LaCu2AsP in Cmmm was studied in AM05 (remark: doubtful: it includes the strain energy of another functional's geometry), where its total-energy difference E − E(ordered Cmcm) equals 2.326 meV/atom.

Within GGA-PBEsol, Pt5Ag3 in Amm2 (+1% biaxial strain in the (001) plane) is found to have a volume per atom of 15.7 Å3/atom.